a-SiO₂ (4.1 OH/nm²), band of the scissor of CH2 bonded to two C (mixed with the antisymmetric deformation of CH3 bonded to C; one mode per cell) at the reacting site after the step O-H* + O-Si(nPr)Cl2* → (O)2Si(nPr)Cl* + HCl (earlier: Si(nPr)Cl3 binds at O-H and loses Cl as HCl), 1.5 nm² cell
functional: r2SCAN+rVV10
remark: one small patch, and a learned potential made the glass; the product may have lower forms
fraction of the band's vibrational character from the assigned motion: 65 %

aminated monoclinic HfO2(001), with 3.8 bridging NH2 and 3.8 bridging OH per nm², recoil ejection of Hf from the surface, kick along the outward normal to the Hf atom, which has 5 Hf-O and 1 Hf-N bonds to the surface and lies 2.15 Å below the highest atom, 1.06 nm² cell at 0 K, one trajectory after a recoil of 12.29 eV, the departing fragment being the kicked atoms with any ligands that hung on them, less any that have broken away
functional: r2SCAN molecular dynamics
remark: may be off, as the trajectory didn't conserve energy well
height of the departing fragment above its starting position at 206.8 fs: 3.51 Å
height of the departing fragment above its starting position at 260.8 fs: 4.01 Å
height of the departing fragment above its starting position at 325.3 fs: 4.50 Å
height of the departing fragment above its starting position at 394.3 fs: 5.01 Å
height of the departing fragment above its starting position at 454.3 fs: 5.51 Å
height of the departing fragment above its starting position at 515.8 fs: 6.01 Å